Relaxed structures from a DFT study of Mo on Si's site at the 90° Shockley partial in Si (Fd-3m)

They can include metastable forms and reference structures, such as a clean host or a free molecule. Learned potentials proposed many of the starting structures, and made any amorphous part.

The defect in the dipole's cell (MoSi575, net moment 2 μB), relaxed in r2SCAN:
576
Lattice="18.8602 -18.9094 0.0129 21.0645 18.9094 -0.0214 0 0 15.3992" pbc="T T T"
Si 19.64 -16.153 0.018
Si 21.832 -15.361 0.015
Si 15.07 -12.997 0.014
Si 21.744 -13.008 0.006
Si 17.292 -12.203 0.016
Si 23.923 -12.161 0.013
Si 10.54 -9.865 0.013
Si 17.259 -9.839 0.011
Si 19.522 -6.687 0.009
Si 26.131 -6.697 0
Si 8.258 -5.885 0.01
Si 15.069 -5.895 0.005
Si 21.749 -5.898 0.007
Si 28.342 -5.931 0.022
Si 28.386 -3.586 0.03
Si 15.167 -3.528 0.003
Si 21.855 -3.539 0.008
Si 3.68 -2.76 0.02
Si 17.438 -2.746 -0.002
Si 24.09 -2.75 0.001
Si 17.738 -0.398 0.01
Si 1.082 0.394 0.03
Si 34.016 2.705 0.014
Si 7.34 2.789 0.002
Si 20.26 2.75 0.006
Si 13.744 2.895 0.016
Si 29.333 3.432 0.046
Si 22.511 3.545 0.005
Si 36.224 3.547 0.005
Si 15.953 3.606 0.007
Si 29.361 5.829 0.021
Si 16.015 5.941 0.01
Si 22.617 5.903 0.004
Si 31.608 6.643 -0.001
Si 18.226 6.711 0.003
Si 24.862 6.678 0.007
Si 24.891 9.045 0.004
Si 11.644 9.062 -0.009
Si 18.248 9.057 0.005
Si 13.849 9.825 0.025
Si 20.455 9.849 -0.001
Si 27.126 9.828 0.015
Si 20.421 12.204 -0.003
Si 27.102 12.203 0.002
Si 16.02 12.94 -0.011
Si 22.63 12.994 -0.005
Si 22.536 15.352 -0.007
Si 18.104 16.133 -0.011
Si 3.348 -0.401 0.081
Si 7.63 0.426 0.072
Si 13.826 12.158 0.058
Si 30.599 -2.855 0.157
Si 13.349 0.613 0.263
Si 31.137 -0.611 0.661
Si 11.136 0.616 1.254
Si 33.34 -0.608 1.661
Si 11.72 -3.424 1.806
Si 10.578 2.867 1.76
Si 16.322 -16.15 1.942
Si 18.523 -15.348 1.943
Si 18.421 -12.992 1.936
Si 25.024 -12.96 1.923
Si 13.895 -12.256 1.937
Si 20.635 -12.224 1.929
Si 13.874 -9.862 1.92
Si 20.638 -9.874 1.862
Si 27.189 -9.819 1.907
Si 16.11 -9.06 1.923
Si 29.406 -9.096 1.926
Si 9.429 -9.041 1.943
Si 22.827 -9.035 1.929
Si 29.401 -6.776 1.933
Si 16.164 -6.684 1.941
Si 22.838 -6.685 1.93
Si 9.434 -6.637 1.93
Si 18.406 -5.892 1.922
Si 25.053 -5.905 1.925
Si 11.686 -5.824 1.869
Si 25.145 -3.552 1.927
Si 4.833 -3.536 1.949
Si 18.516 -3.529 1.931
Si 33.749 -2.898 1.928
Si 14.058 -2.701 1.908
Si 20.772 -2.746 1.929
Si 21.049 -0.395 1.912
Si 27.615 -0.426 1.884
Si 23.321 0.394 1.863
Si 37.708 0.4 1.915
Si 23.622 2.743 1.918
Si 4.076 2.756 1.934
Si 16.967 2.757 1.937
Si 32.732 3.384 1.93
Si 19.194 3.547 1.933
Si 25.916 3.492 1.915
Si 6.226 3.607 1.905
Si 12.712 3.73 1.921
Si 32.72 5.8 1.921
Si 19.297 5.902 1.929
Si 25.988 5.869 1.921
Si 12.735 6.037 1.931
Si 14.949 6.739 1.935
Si 21.521 6.698 1.928
Si 8.342 6.767 1.862
Si 28.265 9.029 1.938
Si 14.954 9.066 1.946
Si 21.554 9.058 1.927
Si 17.152 9.847 1.929
Si 23.779 9.846 1.926
Si 17.117 12.19 1.927
Si 23.754 12.21 1.924
Si 19.308 12.988 1.923
Si 25.978 13.007 1.927
Si 19.211 15.338 1.915
Si 21.396 16.142 1.916
Si 21.081 18.5 1.927
Si 31.593 -6.011 2.021
Si 27.361 -2.783 1.957
Si 7.057 -2.707 1.957
Si 14.53 -0.373 2.009
Si 4.48 0.41 2.001
Si 16.748 0.403 1.961
Si 30.384 2.647 2.031
Si 28.25 6.629 1.96
Si 31.576 -3.687 2.09
Si 6.793 -0.341 2.107
Si 29.812 0.34 2.323
Si 11.234 -0.342 3.462
Si 34.249 0.331 3.678
Si 9.468 3.683 3.695
Si 26.091 -9.069 3.839
Si 12.773 -9.031 3.847
Si 12.792 -6.631 3.825
Si 24.09 -2.742 3.848
Si 10.659 -2.649 3.754
Si 24.304 -0.391 3.824
Si 36.564 -0.419 3.785
Si 1.102 0.404 3.846
Si 26.52 0.377 3.776
Si 33.98 2.696 3.829
Si 13.685 2.783 3.827
Si 22.525 3.542 3.845
Si 36.204 3.52 3.836
Si 22.629 5.906 3.847
Si 9.45 6.008 3.764
Si 24.876 6.684 3.844
Si 24.909 9.06 3.846
Si 20.412 12.194 3.848
Si 27.146 12.252 3.847
Si 22.619 12.984 3.846
Si 22.518 15.34 3.841
Si 18.108 16.144 3.838
Si 19.647 -16.146 3.87
Si 21.834 -15.346 3.871
Si 15.055 -13.025 3.859
Si 21.737 -12.997 3.863
Si 17.281 -12.237 3.862
Si 23.927 -12.195 3.858
Si 10.545 -9.871 3.863
Si 17.175 -9.878 3.858
Si 23.893 -9.852 3.856
Mo 19.485 -9.055 3.86
Si 26.093 -6.74 3.85
Si 19.538 -6.603 3.856
Si 28.308 -6.039 3.854
Si 15.053 -5.87 3.864
Si 21.773 -5.873 3.856
Si 8.322 -5.804 3.864
Si 28.333 -3.732 3.863
Si 34.817 -3.612 3.88
Si 15.128 -3.493 3.869
Si 21.867 -3.523 3.851
Si 8.311 -3.389 3.854
Si 3.654 -2.768 3.865
Si 17.422 -2.742 3.866
Si 3.334 -0.408 3.871
Si 17.725 -0.392 3.921
Si 13.431 0.425 3.901
Si 19.997 0.399 3.871
Si 26.989 2.704 3.877
Si 20.273 2.75 3.854
Si 7.295 2.892 3.857
Si 15.901 3.555 3.857
Si 29.356 5.822 3.916
Si 15.992 5.906 3.859
Si 31.608 6.634 3.855
Si 18.208 6.688 3.852
Si 11.642 6.773 3.852
Si 18.237 9.038 3.85
Si 11.639 9.092 3.859
Si 13.857 9.816 3.878
Si 20.444 9.838 3.852
Si 27.149 9.86 3.855
Si 13.841 12.138 3.91
Si 16.019 12.955 3.862
Si 30.467 -2.87 4.025
Si 29.325 3.424 3.979
Si 7.704 0.602 4.124
Si 29.911 -0.619 4.53
Si 9.907 0.607 5.124
Si 27.697 -0.612 5.522
Si 10.445 2.851 5.628
Si 11.71 -3.435 5.739
Si 33.414 -0.433 5.715
Si 37.696 0.392 5.704
Si 8.356 6.748 5.714
Si 21.102 18.508 5.743
Si 16.297 -16.159 5.787
Si 18.506 -15.36 5.794
Si 18.41 -13.003 5.794
Si 25.023 -12.945 5.796
Si 13.939 -12.208 5.785
Si 20.627 -12.237 5.8
Si 13.898 -9.831 5.78
Si 27.196 -9.828 5.76
Si 22.814 -9.053 5.784
Si 29.401 -9.065 5.794
Si 9.427 -9.048 5.79
Si 16.13 -9.046 5.797
Si 16.178 -6.68 5.778
Si 22.819 -6.707 5.784
Si 29.397 -6.743 5.802
Si 9.433 -6.646 5.786
Si 31.602 -6.002 5.843
Si 18.418 -5.891 5.795
Si 25.03 -5.939 5.777
Si 11.68 -5.832 5.763
Si 4.818 -3.553 5.78
Si 25.093 -3.603 5.778
Si 18.53 -3.533 5.787
Si 27.303 -2.894 5.769
Si 33.704 -2.795 5.784
Si 7.027 -2.71 5.771
Si 14.018 -2.695 5.817
Si 20.785 -2.746 5.78
Si 21.066 -0.397 5.79
Si 4.319 0.404 5.822
Si 16.59 0.408 5.844
Si 23.306 0.407 5.772
Si 4.08 2.768 5.784
Si 16.955 2.75 5.784
Si 23.601 2.756 5.78
Si 19.19 3.54 5.776
Si 25.875 3.529 5.781
Si 32.857 3.506 5.787
Si 6.236 3.629 5.801
Si 12.658 3.583 5.754
Si 12.703 5.928 5.762
Si 19.295 5.899 5.776
Si 25.972 5.895 5.78
Si 32.783 5.88 5.775
Si 14.915 6.695 5.784
Si 21.523 6.689 5.773
Si 28.228 6.665 5.81
Si 14.937 9.035 5.799
Si 21.554 9.049 5.773
Si 28.256 9.05 5.787
Si 17.144 9.816 5.776
Si 23.78 9.833 5.772
Si 17.12 12.157 5.773
Si 23.75 12.198 5.768
Si 19.305 12.987 5.771
Si 25.971 12.992 5.77
Si 19.215 15.344 5.766
Si 21.403 16.145 5.767
Si 20.625 -9.889 5.86
Si 31.579 -3.679 5.898
Si 6.527 -0.376 5.883
Si 14.267 -0.334 5.946
Si 30.634 2.678 5.889
Si 31.23 0.37 6.177
Si 9.814 -0.374 7.309
Si 26.778 0.332 7.538
Si 10.408 -2.682 7.596
Si 24.455 -0.408 7.639
Si 34.517 0.37 7.602
Si 9.464 3.675 7.587
Si 9.441 5.998 7.641
Si 19.64 -16.154 7.719
Si 21.832 -15.362 7.725
Si 15.071 -12.997 7.715
Si 21.745 -13.01 7.724
Si 17.292 -12.204 7.718
Si 23.923 -12.162 7.712
Si 10.54 -9.865 7.72
Si 17.259 -9.839 7.715
Si 23.912 -9.818 7.714
Si 12.773 -9.052 7.704
Si 19.482 -9.048 7.733
Si 26.117 -9.037 7.689
Si 12.812 -6.666 7.676
Si 19.522 -6.688 7.714
Si 26.13 -6.697 7.7
Si 8.258 -5.884 7.71
Si 15.069 -5.896 7.705
Si 21.749 -5.898 7.709
Si 28.342 -5.931 7.723
Si 28.387 -3.585 7.731
Si 34.808 -3.634 7.685
Si 8.185 -3.511 7.698
Si 15.167 -3.529 7.705
Si 21.855 -3.539 7.709
Si 3.679 -2.76 7.72
Si 17.439 -2.747 7.71
Si 24.09 -2.75 7.7
Si 17.738 -0.399 7.715
Si 36.726 -0.412 7.663
Si 1.082 0.393 7.73
Si 19.979 0.401 7.695
Si 20.26 2.75 7.706
Si 27.025 2.694 7.667
Si 34.016 2.705 7.714
Si 7.34 2.789 7.702
Si 13.744 2.894 7.716
Si 29.333 3.432 7.746
Si 22.51 3.545 7.706
Si 36.224 3.547 7.705
Si 15.953 3.605 7.706
Si 29.361 5.829 7.722
Si 16.015 5.941 7.709
Si 22.617 5.903 7.704
Si 31.608 6.643 7.7
Si 11.646 6.74 7.682
Si 18.226 6.71 7.703
Si 24.861 6.678 7.707
Si 24.891 9.045 7.703
Si 11.644 9.062 7.69
Si 18.248 9.056 7.704
Si 13.849 9.825 7.725
Si 20.455 9.848 7.698
Si 27.126 9.828 7.714
Si 20.421 12.204 7.696
Si 27.102 12.203 7.701
Si 16.02 12.94 7.689
Si 22.63 12.994 7.695
Si 22.536 15.352 7.693
Si 18.104 16.133 7.689
Si 3.349 -0.401 7.781
Si 7.63 0.426 7.771
Si 13.826 12.158 7.758
Si 30.599 -2.854 7.857
Si 13.349 0.612 7.962
Si 31.137 -0.61 8.362
Si 11.135 0.616 8.953
Si 33.34 -0.606 9.362
Si 11.719 -3.424 9.506
Si 10.579 2.867 9.459
Si 16.324 -16.147 9.642
Si 18.525 -15.347 9.644
Si 18.423 -12.99 9.639
Si 25.024 -12.96 9.623
Si 13.896 -12.255 9.638
Si 20.63 -12.2 9.638
Si 13.889 -9.863 9.631
Si 20.598 -9.843 9.645
Si 27.192 -9.821 9.61
Si 16.13 -9.063 9.639
Si 29.409 -9.096 9.627
Si 9.425 -9.041 9.645
Si 22.806 -9.041 9.634
Si 29.402 -6.776 9.633
Si 16.167 -6.686 9.64
Si 22.836 -6.69 9.632
Si 9.433 -6.637 9.63
Si 18.414 -5.905 9.637
Si 25.051 -5.908 9.625
Si 11.685 -5.823 9.569
Si 25.142 -3.556 9.627
Si 4.833 -3.537 9.649
Si 18.518 -3.541 9.641
Si 33.749 -2.896 9.628
Si 14.056 -2.7 9.608
Si 20.77 -2.75 9.63
Si 21.047 -0.398 9.613
Si 27.613 -0.428 9.584
Si 23.319 0.391 9.563
Si 37.709 0.402 9.615
Si 23.621 2.74 9.618
Si 4.079 2.752 9.638
Si 16.966 2.759 9.637
Si 32.732 3.385 9.631
Si 19.193 3.547 9.633
Si 25.915 3.49 9.615
Si 6.227 3.606 9.605
Si 12.712 3.73 9.62
Si 32.72 5.8 9.621
Si 19.297 5.902 9.629
Si 25.987 5.867 9.621
Si 12.735 6.037 9.63
Si 14.949 6.739 9.634
Si 21.521 6.697 9.628
Si 8.343 6.766 9.562
Si 28.262 9.028 9.639
Si 14.954 9.066 9.645
Si 21.554 9.057 9.626
Si 17.153 9.847 9.629
Si 23.778 9.845 9.625
Si 17.117 12.19 9.627
Si 23.754 12.21 9.623
Si 19.308 12.987 9.622
Si 25.978 13.007 9.626
Si 19.21 15.338 9.615
Si 21.396 16.141 9.616
Si 21.081 18.5 9.626
Si 31.594 -6.011 9.721
Si 27.358 -2.785 9.657
Si 7.057 -2.709 9.656
Si 14.529 -0.372 9.709
Si 4.481 0.407 9.703
Si 16.746 0.406 9.662
Si 30.384 2.646 9.731
Si 28.249 6.628 9.66
Si 31.576 -3.687 9.79
Si 6.794 -0.343 9.807
Si 29.81 0.339 10.023
Si 11.233 -0.342 11.161
Si 34.252 0.336 11.378
Si 9.47 3.682 11.395
Si 26.09 -9.07 11.539
Si 12.772 -9.031 11.546
Si 26.093 -6.742 11.55
Si 12.791 -6.631 11.524
Si 24.076 -2.758 11.548
Si 10.658 -2.648 11.453
Si 24.295 -0.404 11.523
Si 36.565 -0.418 11.484
Si 1.103 0.402 11.546
Si 26.513 0.37 11.475
Si 33.986 2.703 11.528
Si 13.685 2.784 11.527
Si 22.524 3.54 11.544
Si 36.21 3.531 11.536
Si 22.628 5.904 11.547
Si 9.451 6.006 11.464
Si 24.875 6.683 11.543
Si 24.907 9.059 11.545
Si 20.412 12.193 11.548
Si 27.144 12.251 11.546
Si 22.619 12.983 11.546
Si 22.517 15.339 11.541
Si 18.108 16.145 11.538
Si 19.647 -16.148 11.569
Si 21.833 -15.345 11.571
Si 15.064 -13.011 11.558
Si 21.735 -12.993 11.563
Si 17.288 -12.214 11.562
Si 23.926 -12.195 11.558
Si 10.544 -9.871 11.563
Si 23.89 -9.851 11.555
Si 17.26 -9.849 11.559
Si 19.485 -9.058 11.559
Si 19.521 -6.699 11.556
Si 28.308 -6.04 11.554
Si 15.054 -5.87 11.563
Si 21.746 -5.904 11.555
Si 8.32 -5.805 11.564
Si 28.331 -3.733 11.563
Si 34.817 -3.611 11.58
Si 15.127 -3.493 11.569
Si 21.85 -3.548 11.551
Si 8.31 -3.39 11.554
Si 3.654 -2.771 11.564
Si 17.421 -2.74 11.566
Si 3.334 -0.411 11.57
Si 17.723 -0.391 11.621
Si 13.43 0.426 11.6
Si 19.996 0.397 11.571
Si 20.272 2.749 11.554
Si 26.985 2.698 11.576
Si 7.297 2.891 11.556
Si 15.901 3.557 11.556
Si 29.355 5.82 11.615
Si 15.992 5.908 11.559
Si 31.606 6.634 11.554
Si 18.208 6.689 11.552
Si 11.643 6.773 11.551
Si 18.237 9.038 11.55
Si 11.643 9.092 11.558
Si 13.859 9.816 11.577
Si 20.444 9.838 11.551
Si 27.145 9.859 11.554
Si 13.842 12.139 11.61
Si 16.019 12.956 11.562
Si 30.465 -2.871 11.725
Si 29.323 3.421 11.679
Si 7.704 0.601 11.823
Si 29.908 -0.619 12.23
Si 9.908 0.607 12.824
Si 27.694 -0.615 13.222
Si 10.446 2.851 13.328
Si 11.709 -3.434 13.438
Si 33.414 -0.431 13.413
Si 37.696 0.394 13.404
Si 8.357 6.747 13.413
Si 21.102 18.508 13.442
Si 16.299 -16.156 13.486
Si 18.507 -15.358 13.492
Si 18.412 -12.999 13.49
Si 25.023 -12.945 13.496
Si 13.939 -12.207 13.483
Si 20.621 -12.21 13.489
Si 20.587 -9.853 13.476
Si 13.911 -9.831 13.469
Si 27.2 -9.83 13.456
Si 22.795 -9.059 13.48
Si 29.404 -9.065 13.492
Si 9.423 -9.048 13.487
Si 16.148 -9.049 13.481
Si 16.181 -6.681 13.478
Si 22.817 -6.712 13.481
Si 29.398 -6.743 13.501
Si 9.432 -6.647 13.485
Si 31.602 -6.002 13.543
Si 18.425 -5.903 13.48
Si 25.028 -5.943 13.475
Si 11.679 -5.831 13.462
Si 4.818 -3.554 13.48
Si 25.09 -3.607 13.478
Si 18.532 -3.544 13.478
Si 27.299 -2.897 13.468
Si 33.704 -2.794 13.483
Si 7.027 -2.712 13.47
Si 14.016 -2.694 13.516
Si 20.783 -2.749 13.478
Si 21.065 -0.4 13.489
Si 4.32 0.401 13.52
Si 16.587 0.412 13.542
Si 23.304 0.404 13.471
Si 4.082 2.764 13.479
Si 16.954 2.753 13.483
Si 23.6 2.754 13.48
Si 19.189 3.54 13.475
Si 25.874 3.527 13.48
Si 32.858 3.507 13.486
Si 6.237 3.628 13.5
Si 12.659 3.584 13.454
Si 12.703 5.929 13.462
Si 19.295 5.899 13.476
Si 25.971 5.893 13.479
Si 32.783 5.88 13.474
Si 14.915 6.696 13.484
Si 21.523 6.688 13.473
Si 28.227 6.664 13.509
Si 14.937 9.035 13.5
Si 21.554 9.048 13.473
Si 28.253 9.049 13.486
Si 17.144 9.816 13.476
Si 23.779 9.833 13.472
Si 17.12 12.157 13.472
Si 23.749 12.198 13.468
Si 19.305 12.987 13.471
Si 25.97 12.991 13.47
Si 19.215 15.344 13.466
Si 21.403 16.145 13.466
Si 31.579 -3.679 13.597
Si 6.528 -0.378 13.583
Si 14.265 -0.333 13.645
Si 30.634 2.678 13.588
Si 31.23 0.37 13.875
Si 9.814 -0.374 15.009
Si 26.778 0.332 15.237
Si 10.408 -2.682 15.296
Si 24.455 -0.408 15.339
Si 34.517 0.37 15.301
Si 9.464 3.675 15.287
Si 9.441 5.998 15.341
Si 23.913 -9.818 15.401
Si 12.772 -9.051 15.389
Si 19.481 -9.047 15.392
Si 26.118 -9.037 15.381
Si 12.812 -6.666 15.373
Si 34.808 -3.634 15.383
Si 8.185 -3.511 15.398
Si 36.725 -0.412 15.362
Si 19.979 0.401 15.393
Si 27.025 2.693 15.366
Si 11.646 6.74 15.382
